Simulation summary

When Ir(111) under a methylated silica monolayer that faces it with 4 hydroxyl groups per Si8O12 cell (model low-k film) is calculated with r2SCAN+rVV10 (remark: an idealized interface), the min. Ir–H distance, d_min is 2.44 angstrom, the min. Ir–O distance, d_min is 2.25 angstrom, the min. Ir–Si distance, d_min is 3.64 angstrom, the work function including the monolayer's own dipole is 3.77 eV and the Bader charge of the monolayer per cell is -0.05 e.